Calculated properties

When TiMo (Cmmm) (+1% biaxial strain in the (001) plane) is calculated with EAM (force field) (remark: doubtful: it relaxed to a cell whose proportions differ from the given one's by over 8%), the total energy per atom referenced to zero strain is 3.328 meV per atom and the direction-averaged in-plane stress σ$_{ip}$ (positive for tension) is 3.176 GPa.

When ZrSi$_2$N$_4$ (Pm) (-2% uniaxial strain along [100]) is calculated with GFN1-xTB (tight binding), the total energy per atom referenced to zero strain is 1.031 meV per atom and the uniaxial stress (tension positive) is -1.050 GPa.

We ran r2SCAN meta-GGA on Sn7Si (P3m1) (+0.75% biaxial strain in the (10-10) plane) and found that its total energy per atom referenced to zero strain is 1.156 meV per atom and its direction-averaged in-plane stress σ$_{ip}$ (positive for tension) is 0.734 GPa.

We ran PBE+D3 on trigonal elemental selenium (P3$_2$21) (+3.6% biaxial strain in the (11-20) plane) and found that its total energy per atom referenced to zero strain is 10.91 meV per atom and its direction-averaged in-plane stress σ$_{ip}$ (positive for tension) is 2.058 GPa.

We ran DFT (PBEsol) on β-quartz silicon dioxide (-1.5% biaxial strain in the (10-10) plane) and found that its total energy per atom referenced to zero strain is 4.325 meV per atom and its direction-averaged in-plane stress σ$_{ip}$ (positive for tension) is -3.113 GPa.

When ordered Mg$_{0.25}$Zn$_{0.75}$O (Cm) (+1.8% shear strain between [010] and [100]) is calculated with rigid-ion Morse (force field), the total energy per atom referenced to zero strain is 0.476 meV per atom and the τ is 0.720 GPa.

When CoNi7Ge4Si4 (Pm) (+2% biaxial strain in the (010) plane) is calculated with SevenNet-0 (machine-learned potential), the total energy per atom referenced to zero strain is 1.678 meV per atom and the direction-averaged in-plane stress σ$_{ip}$ (positive for tension) is 1.056 GPa.

When ordered MnS$_{0.5}$Se$_{0.5}$ (C2/m) (+1.6% uniaxial strain along [001]) is calculated with PET-OMat-S (machine-learned potential), the total energy per atom referenced to zero strain is 0.724 meV per atom and the uniaxial stress (tension positive) is 0.858 GPa.

We ran PET-OMat-S (machine-learned potential) on FeCo$_2$NiB$_2$ (Cm) (+2% biaxial strain in the (010) plane) and found that its total energy per atom referenced to zero strain is 8.878 meV per atom and its direction-averaged in-plane stress σ$_{ip}$ (positive for tension) is 7.877 GPa.

We ran r2SCAN+D3(BJ) on InGaPSb (P3m1) (+0.5% biaxial strain in the (0001) plane) and found that its total energy per atom referenced to zero strain is 0.555 meV per atom and its direction-averaged in-plane stress σ$_{ip}$ (positive for tension) is 0.716 GPa.

When monoclinic WO3 (P21/c) (-1% biaxial strain in the (001) plane) is calculated with CHGNet 0.3.0 (machine-learned potential) (remark: doubtful), the total energy per atom referenced to zero strain is 2.237 meV per atom and the direction-averaged in-plane stress σ$_{ip}$ (positive for tension) is -3.099 GPa.

We ran MACE-MPA-0 (machine-learned potential) on In2AlAs2Sb (P3m1) (-0.8% biaxial strain in the (0001) plane) and found that its total energy per atom referenced to zero strain is 1.093 meV per atom and its direction-averaged in-plane stress σ$_{ip}$ (positive for tension) is -0.750 GPa.